Within PBEsol, WNbTa<sub>2</sub>C<sub>4</sub> [#160] is found to have a volume of 10.8 Å3/atom.

Within PBEsol, Ge<sub>5</sub>S<sub>2</sub>Se<sub>2</sub>Te [#8] is found to have a volume of 21.9 Å3/atom.

Al<sub>2</sub>NiIr<sub>2</sub>MnHf<sub>2</sub> [#115] was studied in HSE06, where its volume equals 14.7 Å3/atom.

Zn<sub>3</sub>PtCa [#63] was studied in r2SCAN, where its volume equals 18.6 Å3/atom.